Calculated properties

According to LAK on r2SCAN geometries, an O atom (bonded to 1 In, 1 Ga and 1 Zn; 2.93 Å from the defect) at an O vacancy holding two H (charge 0; as two H on metals; the missing O was bonded to 2 Ga and 1 Zn; nearest metals Ga at 1.7 Å, Ga at 1.9 Å, Zn at 2.0 Å, Zn at 3.8 Å and In at 3.9 Å) in InGaZnO₄ (amorphous) (remark: such values missed their lab check; a learned potential made the glass) has a quadrupole coupling C_Q of ¹⁷O of 4.82 MHz.